Calculated properties

| Crystal | Symmetry | System | Method | Remark | Result |
|---|---|---|---|---|---|
| CdAg₂SiSe₃S | #8 | - | r2SCAN and r2SCAN+rVV10 | - | largest component of the Pockels tensor 4.45 pm/V; largest product of the cubed refractive index and the Pockels coefficient 80.3 pm/V; largest electro-optic n³r normalised to the permittivity along the field 8.13 pm/V |
| Ga2P3O9F3 | P63/m | holes | r2SCAN + SOC | The holes are so heavy that they may hop rather than move in bands, which the calculation assumes | thermoelectric power at 300 K and a carrier density of 1e+18 cm⁻³ 806 μV/K; thermoelectric power at 300 K and a carrier density of 1e+19 cm⁻³ 608 μV/K; thermoelectric power at 300 K and a carrier density of 1e+20 cm⁻³ 410 μV/K; thermoelectric power at 300 K and a carrier density of 1e+21 cm⁻³ 212 μV/K |
| Nb₃O₅ | #9 | - | r²SCAN | - | average volume per atom 12 Å3/atom |
| GaSc₂N | #166 | - | r²SCAN | - | energy of the highest-frequency phonon mode 64 meV |
| KLiMnO2 | C2/m | - | r2SCAN+U and HSE06 | - | frequency of the strongest IR mode 440 1/cm; infrared intensity IIR of the strongest IR-active phonon 483 km/mol; sum of IR intensities 2038 km/mol; max. polar LO freq. 631 1/cm |
| Al₅CuSe₈ | #111 | - | r²SCAN | - | mean vibrational wavenumber of the Cu sublattice 114 1/cm; mean vibrational wavenumber of the Al sublattice 306 1/cm; mean vibrational wavenumber of the Se sublattice 150 1/cm |
| garnet-type In₂Sr₃Ge₃O₁₂ | - | at T = 300 K | r²SCAN | - | lattice thermal conductivity 6.1 W/m·K; lattice thermal conductivity without isotope scattering 6.7 W/m·K; lattice thermal conductivity including grain-boundary scattering (100 nm grains) 3.8 W/m·K; lattice thermal diffusivity (D_lat) 2.5 mm²/s; CV per unit volume 2.39 MJ/(m³ K); heat-capacity-weighted relative anharmonic linewidth (% of phonon frequency) 1.4 |
| NbHf₂Te₂ | #139 | - | r²SCAN | - | ħω_p,a 4.2 eV; plasma frequency ωp along c 1.5 eV |
| SnSb4Te7 | P-3m1 | - | r2SCAN+rVV10 | - | rms vibrational amplitude of tin in the c direction at 298 K 0.133 Å; u_rms of Sn perpendicular to c at 298 K 0.111 Å; rms vibrational amplitude of antimony in the c direction at 298 K 0.145 Å; u_rms of Sb perpendicular to c at 298 K 0.115 Å; rms vibrational amplitude of tellurium in the c direction at 298 K 0.116 Å; u_rms of Te perpendicular to c at 298 K 0.101 Å |
| Mg₃Se₂S | #71 | - | r²SCAN | without LO-TO splitting | top zone-centre optical mode 260 1/cm |
| Pr₄Na₅Ge₄O₁₆F | #82 | - | r²SCAN | - | refractive index for light polarized perpendicular to the c axis 1.777; refractive index nc (E ∥ c) 1.803 |
| CrF₅ | #57 | - | HSE | - | electronic dielectric constant 2.53; refractive index n 1.59; birefringence 0.040; sub-gap reflectivity R 0.052; αe 6.21 Å³ per formula unit |